According to evGW0@r²SCAN, PdSnF6 (R-3m) has a calculated E_gap of 4.2 eV.
At the r²SCAN level, ordered ScTe0.5Se0.5 (R-3m) shows a calculated E_gap of 0.0 eV.
According to r²SCAN0, Sr3CaGe2S8 (C2) has a calculated E_gap of 4.2 eV.
According to vdW-DF-cx, Sc4CNSeS (P2/m) has a calculated E_gap of 0.0 eV.
According to HSE, Sc2HfZr2Co2 (P1) has a calculated E_gap of 0.0 eV.
According to r²SCAN, RbLi2AcBi2(11-20) surface (P-3m1) (7.3 Å thick film) has a calculated E_gap of 0.8 eV.
According to HSE, Ca2CdO3(10-10) surface (P-3m1) (11.7 Å thick film) has a calculated E_gap of 1.8 eV.
According to HISS, Y8Cu3Au3Zn2 (I4/mmm) has a calculated E_gap of 0.0 eV.